Simulation summary

CrIr3 (Pm-3m), (110) facet, CrIr-terminated, with 2 Ir beneath and, on the other side, terminated by 2 Ir, with CrIr beneath / DFT-r2SCAN / mean surface energy: 3.06 J/m² / mean tensile surface stress averaged over directions: 2.1 N/m